First-principles data

- 1T-TiSeS (P3m1): r²SCAN+rVV10 formation energy -1.41 eV/atom
- Ag2InGaTe2Se2 (C2): HSE06+D3 formation energy -0.39 eV/atom
- SnS₂ (#227): r²SCANh formation energy -0.49 eV/atom; vs observed: SnS2 (berndtite, P-3m1): formation enthalpy = -36.7 kcal/mol
- Bi₂OS₂ (#129): r²SCAN+rVV10 formation energy -0.79 eV/atom
- Zr₃PtC (#62): r²SCAN+rVV10 formation energy -0.94 eV/atom
- U3Sb4 (I-43d): r²SCAN+rVV10 formation energy -0.59 eV/atom; vs observed: formation enthalpy = -450 kJ/mol (298.15 K, direct reaction calorimetry)
- NaTbSi₂O₆ (#2): DFT-r2SCAN formation energy -3.16 eV/atom
- TbO(NO₃) (#113): r²SCAN+rVV10 formation energy -1.83 eV/atom
- Ba15SrZr4Ti12O48 (R3m): DFT-HSE06 formation energy -3.28 eV/atom
- TaS₃ (#12): r²SCAN+D4 formation energy -0.97 eV/atom
- SrRh₄Ge₆ (#121): DFT-r2SCAN formation energy -0.55 eV/atom
- SrZrN₂ (#166): DFT-r2SCAN formation energy -1.56 eV/atom
- Gd₂Os (#225): r²SCAN+rVV10 formation energy -0.09 eV/atom
- Ca₅Ga₂N₄ (#64): DFT-PBEsol formation energy -0.86 eV/atom
- NiTc₃O₈ (#166): r²SCAN+U+rVV10 formation energy -1.37 eV/atom
- Sr₂CrMoO₆ (#12): r²SCAN+U formation energy -2.73 eV/atom